* WZr₂SnSe₈ (space group Pm), external pressure of 4 GPa: r2SCAN+rVV10 density of states within about 0.4 eV of the Fermi level 0.285 states/eV per atom
* TiSTe (space group P3m1): GGA-PBE density of states within about 0.4 eV of the Fermi level 0.446 states/eV per atom
* NbW₃S₇Se (space group P3m1), uniaxial strain ε = +2% along [11̄00]: GFN1-xTB (tight binding) density of states within about 0.4 eV of the Fermi level 0.264 states/eV per atom, energy relative to the unstrained cell 3.455 meV/atom, uniaxial stress, positive in tension 3.141 GPa
* La₂Ag₃Cu₃Al₄ (space group Amm2), ε = +1.6% along [010], all other strain components zero: GGA-PBE density of states within about 0.4 eV of the Fermi level 0.462 states/eV per atom, energy relative to the unstrained cell 1.927 meV/atom, uniaxial stress, positive in tension 2.043 GPa
* AgNiP (space group Pnma): GGA-PBE density of states within about 0.4 eV of the Fermi level 0.493 states/eV per atom
* YCrO4 (space group I41/a), -2% biaxial strain in the (001) plane: SCAN density of states within about 0.4 eV of the Fermi level 0.234 states/eV per atom, spin polarisation near the Fermi level 99.99 %, largest spin moment on one atom 0.992 μB
* Y₃Pd₄ (space group R3̄), uniaxial strain ε = +1.5% along [0001]: LDA density of states within about 0.4 eV of the Fermi level 0.514 states/eV per atom, energy relative to the unstrained cell 1.558 meV/atom, uniaxial stress, positive in tension 1.694 GPa
* Mo₃ReS₈ (space group Imm2), uniaxial strain ε = -0.75% along [100]: PBE+D3(BJ) density of states within about 0.4 eV of the Fermi level 0.235 states/eV per atom, energy relative to the unstrained cell 0.561 meV/atom, uniaxial stress, positive in tension -1.387 GPa